{"formula": "AlB2-type ThNi2", "xc": "GGA-PBEsol", "lowest optical phonon at the zone centre (negative if imaginary) [cm⁻¹]": 97.87}
{"formula": "Ti", "sg": "P6/mmm", "case": "at 8 GPa", "xc": "GFN1-xTB (tight binding)", "remark": "without LO-TO splitting", "highest zone-center phonon frequency [cm⁻¹]": 306}
{"formula": "Zn6SeS2Te3", "sg": "No. 157", "case": "biaxially strained by +0.8% in the (0001) plane", "xc": "PET-OMat-S (machine-learned potential)", "energy relative to the unstrained cell [meV/atom]": 1.089, "mean in-plane stress, positive in tension [GPa]": 0.845}
{"formula": "MoW2S9", "sg": "Cmmm", "case": "at 2 GPa", "xc": "GGA-PBEsol", "volume [Å³ per atom]": 26.6}
{"formula": "rocksalt CaS", "sg": "No. 225", "xc": "GGA-PBEsol", "calculated smallest direct gap [eV]": 3.079, "experimental value": "smallest direct gap = 5.34 eV (NaCl structure, 2 K, at X)"}
{"formula": "Cs2PbSnCl6", "sg": "No. 123", "case": "+1.8% shear deformation between [110] and [001]", "xc": "PET-MAD-S 1.6 (machine-learned potential)", "energy relative to the unstrained cell [meV/atom]": 0.209, "shear stress [GPa]": 0.103}
{"formula": "YTiO3", "sg": "No. 221", "xc": "PBEsol+U", "density of states within about 0.2 eV of the Fermi level [states/eV per atom]": 0.393}
{"formula": "ScAg2", "sg": "No. 139", "case": "uniaxial strain ∥ [110]: +1%", "xc": "GGA-PBE", "lowest optical phonon at the zone centre (negative if imaginary) [cm⁻¹]": 113.7}